Calculations on an F atom (bonded to B; one of 2 alike) of intact adsorbed BF3 on TiO2(101) (anatase, clean surface) (coverage 0.86 per nm²) with PBEsol ΔSCF on r2SCAN+rVV10 geometries (remark: not checked against measurements) yield a F 1s XPS chemical shift referenced to the F atom bonded to B in the free BF3 molecule of -3.87 eV.
With HSE06 ΔSCF on r2SCAN geometries, we obtain for a defect pair of O-site F and Hf-site Y in monoclinic HfO2 [P21/c] (charge 0, on the O site with 3 Hf at 2.04 to 2.14 Å, atom: F with 2 Hf at 2.11 to 2.24 Å, 1 Y at 2.24 Å and 3 O at 2.48 to 2.72 Å, part of the defect) (remark: such values missed their lab check, which had only other elements) a F 1s core-level shift with respect to F_O in the +1 charge state of -0.31 eV.
With HSE06 ΔSCF on r2SCAN+rVV10 geometries, we obtain for an F atom (in F2S; bonded to S; one of 2 alike) of reacted SF4 (split into F2S (on Si) and 2 × F (on Si)) on H-terminated Si(100)-(2×1) (one H per dimer atom) (coverage 0.85 per nm²) (remark: not checked against measurements; other products may be lower) a F 1s binding energy shift with respect to the mean F bonded to S in the free SF4 molecule (4 atoms) of -4.81 eV.
Calculations on an F atom (in CHF2; bonded to C; one of 2 alike) of reacted CF2 (turned into CHF2 (with H from the slab, on C)) on (101) surface of α-cristobalite SiO2 with Si-CH3 groups at a coverage of 4.9 nm⁻² (coverage 0.61 per nm²) with r2SCAN ΔSCF on r2SCAN+rVV10 geometries (remark: not checked against measurements; other products may be lower) yield a F 1s XPS chemical shift referenced to the F atom bonded to C in the free CF2 molecule of -3.65 eV, a F 1s BE shift, initial-state part (reference: F bonded to C in gas-phase CF2) of -2.53 eV and a F 1s core-level shift minus its initial-state part, relative to F bonded to C in gas-phase CF2 of -1.12 eV.